Simulation summary

| Formula | Symmetry | Case | Method | Remark | net spin moment [μB per atom] |
|---|---|---|---|---|---|
| CuSO4 (cupric sulfate) | No. 11 | nanosheet, 1-layer | r²SCAN+D4 | not the ground state | 0.2 |
| Rb2RhCo2S4 | No. 69 | - | PBEsol | - | 0.3 |
| MnRh3Ga2 | No. 164 | (11-20) surface, d_slab = 6.3 Å | PBEsol | - | 0.7 |
| Nb6MoCr | No. 139 | (100) surface, d_slab = 6.8 Å | HSE06 | - | 0.2 |
| Co2PdNi4 | No. 160 | (11-20) surface, d_slab = 3.8 Å | PBEsol | - | 1.0 |
| V3Se3S | Cm | - | MS-PBEl | - | 1.0 |
| TaMnPt2 | No. 139 | (100) surface, d_slab = 3.9 Å | PBEsol | - | 1.0 |
| Mn4CuS8 | No. 216 | - | HSEsol | not the ground state | 1.0 |
| MnFe2Ni | No. 156 | (11-20) surface, d_slab = 3.7 Å | PBEsol | - | 2.5 |
| Mn2Pt5Zn | No. 55 | (100) surface, d_slab = 13.6 Å | PBEsol | - | 1.1 |
| MnGe2 | No. 140 | - | LDA | - | 0.5 |
| KCeSe4 | No. 125 | (100) surface, d_slab = 9.4 Å | r2SCAN | - | 0.2 |
| SrMnF6 | No. 166 | - | PBEsol+U | - | 0.4 |
| MnB4 (manganese tetraboride) | No. 58 | (010) surface, d_slab = 16.0 Å | mBEEF | doubtful | 0.2 |
| HfZr2Fe2Co7 | C2 | - | PBEsol | - | 0.7 |
| Sc2Co3Al | - | (10-10) thin film, thickness t ≈ 9 Å (ordered-cell indices), Ni substitution at the outermost Co sites | r2SCAN | - | 0.5 |